Calculated properties

rVV10 predicts that TiCoPdGa (F-43m) has a DOS near E_F (about ±0.4 eV) of 0.847 states/eV per atom, a near-E_F spin polarization of -7.80 % and a largest atomic spin magnetic moment of 0.590 μB.
HSE06+D3(BJ) gives a sheet of VSb3Se8 (R-3m) (2 layers) a calculated electronic band gap of 0.00 eV.